Simulation summary

DFT-PBEsol gives cubic Ti₂Ni [Fm-3m, cubic] a theoretical density of 5.338 g/cm3, an avg. NN distance rNN of 2.499 angstrom, a unit-cell edge length a of 5.770 angstrom and an avg. NN distance at the Ti site (4 neighbors) of 2.499 angstrom.
PET-MAD-S 1.6+D3(BJ) (machine-learned potential) predicts that orthorhombic ZrGe₂SiO₈ [Cmmm, orthorhombic] (-1.6% biaxial strain in the (001) plane) has a strain energy of 6.569 meV/atom and a mean biaxial stress (tension positive) of -7.029 GPa.
CHGNet 0.3.0 (machine-learned potential) predicts that orthorhombic Sn₂Co₃Mn₃ [Amm2, orthorhombic] (-3% biaxial strain in the (001) plane) has a strain energy of 7.152 meV/atom and a mean biaxial stress (tension positive) of -2.467 GPa.
WC gives trigonal MgGeN₂ [P3m1, trigonal] (at 6 GPa) a volume of 12 Å³/atom.
DFT-PBEsol predicts that orthorhombic Ti₂ZrHfO₈ [C222, orthorhombic] (-1.6% uniaxial strain along [001]) has a strain energy of 1.439 meV/atom and a σ (uniaxial, tension positive) of -2.177 GPa.
DFT-PBE gives rhombohedral NbBiNa₂O₆ [R3, rhombohedral] (on the lattice of Na2TaNbO6) an electron effective mass of 0.50 mₑ.
DFT-PBEsol gives orthorhombic Co₃Ir [Pmm2, orthorhombic] a Fermi velocity averaged over the Fermi surface of 2.886 10⁵ m/s and a max. atomic spin moment ms of 1.830 Bohr magnetons.
RPBE predicts that monoclinic Si₂CO₆ [C2, monoclinic] (at 8 GPa) has a calculated Eg^dir of 7.292 eV.
DFT-PBEsol predicts that trigonal Si₃As₄ [P31c, trigonal] (-3.6% biaxial strain in the (0001) plane) (remark: doubtful) has a strain energy of 18.91 meV/atom.
DFT-PBE gives cubic PtCs₂Cl₆ [Fm-3m, cubic] a static dielectric constant ε0 of 6.
DFT-PBEsol predicts that CuAl3 [P4/mmm] has a volume of 15 Å³/atom.
DFT-PBE predicts that orthorhombic NbTa₂CN₂ [Imm2, orthorhombic] has a density of states within about 0.4 eV of the Fermi energy of 0.247 states/eV per atom and an energy relative to the ordered Amm2 structure of 3.293 meV/atom.
DFT-PBEsol gives orthorhombic PtIrSi₂ [Pmm2, orthorhombic] (on the lattice of IrNiSi2) a density of states within about 0.4 eV of the Fermi energy of 0.273 states/eV per atom.
PET-MAD-S 1.6 (machine-learned potential) gives tetragonal Rb₅PCl₂ [P4/mmm, tetragonal] a volume of 56 Å³/atom.
DFT-PBE gives hexagonal CoTe [P6₃/mmc, hexagonal] a DOS(EF) of 0.854 states/eV per atom.
DFT-PBEsol predicts that Al3SbAs2 [Imm2] (remark: doubtful) has a harmonic average of the effective mass of holes over crystal directions of 0.211 mₑ.